{"formula": "monoclinic InSe", "sg": "C2/m", "case": "sheet, 4 layers", "xc": "PBE+D3(BJ)", "mean distance to the nearest neighbour [Å]": 2.691, "height between the outermost atoms [Å]": 16.52, "mean spacing of the layers [Å]": 4.425}
{"formula": "Si₂CGe", "sg": "I-42d", "case": "(1 1 0) facet, film 3.5 angstroms in thickness", "xc": "DFT (r2SCAN)", "mean distance to the nearest neighbour [Å]": 1.920, "distance between the film's outermost nuclei [Å]": 3.005, "shortest distance between two atoms [Å]": 1.768}
{"formula": "VNbCN", "sg": "P3m1", "case": "(11-20) surface, 5.8 Å film", "xc": "DFT (PBE)", "mean distance to the nearest neighbour [Å]": 1.998, "distance between the film's outermost nuclei [Å]": 4.356, "shortest distance between two atoms [Å]": 1.891}
{"formula": "In2GaPAs2", "sg": "P3m1", "case": "(11-20) surface, 8.3 Å film", "xc": "DFT (PBEsol)", "mean distance to the nearest neighbour [Å]": 2.488, "distance between the film's outermost nuclei [Å]": 7.053, "shortest distance between two atoms [Å]": 2.434}
{"formula": "Ta₂O₅", "sg": "Pmmn", "case": "(0 1 0) facet, film 19.7 angstroms in thickness", "xc": "DFT (PBE)", "mean distance to the nearest neighbour [Å]": 1.926, "distance between the film's outermost nuclei [Å]": 17.65, "shortest distance between two atoms [Å]": 1.885}
{"formula": "Cu2STe", "sg": "P4mm", "case": "sheet, 3 layers", "xc": "PBE+D3(BJ)", "mean distance to the nearest neighbour [Å]": 2.373, "height between the outermost atoms [Å]": 14.18, "mean spacing of the layers [Å]": 5.460}
{"formula": "wurtzite AlSb", "case": "(11-20) facet, film 10.9 angstroms in thickness", "xc": "DFT (PBEsol)", "mean distance to the nearest neighbour [Å]": 2.651, "distance between the film's outermost nuclei [Å]": 9.159, "shortest distance between two atoms [Å]": 2.623}
{"formula": "marcasite-type NiAs₂", "case": "(1 0 0) facet, film 7.1 angstroms in thickness", "xc": "DFT (PBEsol)", "mean distance to the nearest neighbour [Å]": 2.276, "distance between the film's outermost nuclei [Å]": 6.605, "shortest distance between two atoms [Å]": 2.247}
{"formula": "B2 CoAl", "sg": "Pm-3m", "case": "(1 1 0) facet, film 8.1 angstroms in thickness", "xc": "DFT (PBE)", "mean distance to the nearest neighbour [Å]": 2.437, "distance between the film's outermost nuclei [Å]": 6.233, "shortest distance between two atoms [Å]": 2.408}
{"formula": "ordered Ba₀.₅Sr₀.₅F₂", "sg": "R-3m", "case": "(11-20) facet, film 6.5 angstroms in thickness", "xc": "DFT (PBE)", "mean distance to the nearest neighbour [Å]": 2.517, "distance between the film's outermost nuclei [Å]": 4.314, "shortest distance between two atoms [Å]": 2.435}
{"formula": "NaSb", "sg": "P21/c", "case": "(001) surface, 11.2 Å film", "xc": "DFT (PBE)", "mean distance to the nearest neighbour [Å]": 3.057, "distance between the film's outermost nuclei [Å]": 9.640, "shortest distance between two atoms [Å]": 2.894}
{"formula": "Ni4As3Bi", "sg": "Imm2", "case": "(100) surface, 3.7 Å film", "xc": "DFT (PBEsol)", "mean distance to the nearest neighbour [Å]": 2.313, "distance between the film's outermost nuclei [Å]": 2.546, "shortest distance between two atoms [Å]": 2.271}
{"formula": "PbSi₂C₃", "sg": "Imm2", "case": "(1 0 0) facet, film 9.8 angstroms in thickness", "xc": "DFT (PBE)", "mean distance to the nearest neighbour [Å]": 1.918, "distance between the film's outermost nuclei [Å]": 8.424, "shortest distance between two atoms [Å]": 1.787}
{"formula": "Ga₃PAs₂", "sg": "Imm2", "case": "(0 1 0) facet, film 5.9 angstroms in thickness", "xc": "DFT (PBEsol)", "mean distance to the nearest neighbour [Å]": 2.392, "distance between the film's outermost nuclei [Å]": 4.439, "shortest distance between two atoms [Å]": 2.366}
{"formula": "CuSnO₂", "sg": "P4mm", "case": "atomically thin sheet, layer number N = 1", "xc": "rev-vdW-DF2", "mean distance to the nearest neighbour [Å]": 2.018, "height between the outermost atoms [Å]": 1.568, "lattice constant a [Å]": 3.810}
{"formula": "Ta2NbC3", "sg": "I4/mmm", "case": "(001) surface, 13.5 Å film", "xc": "DFT (PBE)", "mean distance to the nearest neighbour [Å]": 2.184, "distance between the film's outermost nuclei [Å]": 11.34, "shortest distance between two atoms [Å]": 2.079}